DFT results

We ran rVV10 on C8H7BrO2 [P-1, #2] (+2% biaxial strain parallel to (001), zero out-of-plane strain) and found that its E_strained − E_unstrained is 0.576 meV per atom and its direction-averaged in-plane stress σ_ip (positive for tension) is 0.446 GPa. When BaLaMn2S5 [P4/mmm] (+1.5% biaxial strain in the (001) plane, other dimensions held) is calculated with MACE-MPA-0 (machine-learned potential), the E_strained − E_unstrained is 5.362 meV per atom and the direction-averaged in-plane stress σ_ip (positive for tension) is 2.427 GPa. We ran PET-OMAD-S (machine-learned potential) on AsW [Cmcm, #63] ((001)-plane biaxial strain: -3%) and found that its E_strained − E_unstrained is 38.95 meV per atom and its direction-averaged in-plane stress σ_ip (positive for tension) is -14.06 GPa. We ran SevenNet-0 (machine-learned potential) on VCoNiSi3 [R3m] (+2.25% uniaxial strain along [1-100], other dimensions held) and found that its E_strained − E_unstrained is 5.166 meV per atom and its uniaxial stress σ (positive in tension) is 5.409 GPa. When magnesium carbodiimide [R-3m, #166] (-3% axial strain in the [0001] direction) is calculated with PET-OMat-S (machine-learned potential), the E_strained − E_unstrained is 9.982 meV per atom and the uniaxial stress σ (positive in tension) is -9.308 GPa. When MnRuV4 [P4/mmm, #123] (sheared by +1.5% between the [100] and [001] axes) is calculated with PET-MAD-S 1.6 (machine-learned potential), the E_strained − E_unstrained is 0.728 meV per atom and the τ_shear is 1.190 GPa. When Li7Pt [Fm-3m, #225] (+3% biaxial strain parallel to (001), zero out-of-plane strain) is calculated with MACE-MPA-0 (machine-learned potential), the E_strained − E_unstrained is 4.796 meV per atom and the direction-averaged in-plane stress σ_ip (positive for tension) is 1.530 GPa. When AsBa2GaPd6 [R-3m, #166] (-1.5% [0001] uniaxial strain, lateral dimensions fixed) is calculated with r2SCAN+rVV10, the E_strained − E_unstrained is 1.908 meV per atom and the uniaxial stress σ (positive in tension) is -1.866 GPa.